Computed values

- HfZr2Ag (No. 123), (110)-plane biaxial strain: -1%: PET-MAD-S 1.6 (machine-learned potential) E_strain 1.472 meV atom⁻¹, avg. in-plane stress (+ = tension) -1.055 GPa
- PdGaCl6 (No. 2): DFT-PBEsol enthalpy of formation -0.68 eV atom⁻¹
- LiHg2TlS4 (I-42m): DFT (LDA) volume 23.6 Å^3/atom
- Zr3Nb2Pt (No. 65): DFT (r2SCAN) near-Fermi-level density of states (DOS, window half-width ≈ 0.2 eV) 1.112 states/eV per atom
- BaSrNi2Zn2Ge4 (No. 21), at a pressure of 12 GPa: DFT (LDA) near-Fermi-level density of states (DOS, window half-width ≈ 0.2 eV) 0.462 states/eV per atom
- TaPd2Ni (No. 139): DFT (r2SCAN) near-Fermi-level density of states (DOS, window half-width ≈ 0.2 eV) 0.372 states/eV per atom, avg. Fermi velocity vF 4.855 10⁵ m/s, G_VRH 97.97 GPa, polycrystalline Young's modulus (Hill) 258.0 GPa, C11 314.1 GPa, C12 212.5 GPa
- Hf2CrMoN2 (No. 38): DFT-PBEsol volume 12.9 Å^3/atom
- Ca2GeO4 (No. 40): MACE-MPA-0 (machine-learned potential) wavenumber of the lowest-lying optical phonon at the Brillouin zone centre (negative if imaginary) -59.73 cm⁻¹
- ordered Hf0.5Zr0.5N (No. 12), (001)-plane biaxial strain: -1%: DFT (r2SCAN) unit-cell parameter a 13.88 Å, b 3.180 Å, lattice constant c 6.490 Å, ρ 10.62 g/cm^3, mean nearest-neighbor separation 2.230 Å, shortest bond length from N to its first coordination sphere 2.206 Å
- YPd5Te (No. 123): DFT-PBEsol enthalpy of formation -0.62 eV atom⁻¹
- In2SSe2 (No. 9): TPSSh theoretical minimum direct band gap 1.755 eV
- Au4SrAs2 (No. 166): mBEEF near-Fermi-level density of states (DOS, window half-width ≈ 0.2 eV) 0.263 states/eV per atom